{"compound": "BiScO3/KNb0.75Ta0.25O3, (001) orientation, at the in-plane lattice constant of BaTiO3", "method": "a dielectric-dependent hybrid with spin–orbit coupling", "remark": "this method failed a lab check: barrier for electrons", "electron barrier from BiScO3 into KNb0.75Ta0.25O3 [eV]": -1.204}